First-principles data

formula  case  functional  remark  E − E(O on surface) [eV]
subsurface oxygen occupying an interstitial position in Pt(111)  10.6 O/nm² adlayer (5 per cell), weakest-bound atom placed in its most stable position 2.15 to 4.3 Å beneath the surface, all others adsorbed  RPBE on rescaled rev-vdW-DF2 geometries  the same calculation in rev-vdW-DF2 missed its lab check on pure metals; the layer reconstructs the surface, and other reconstructions may be lower; a whole plane shifted sideways, so it may depend on the slab's size; metastable, as a structure with a displaced host atom lies lower  1.71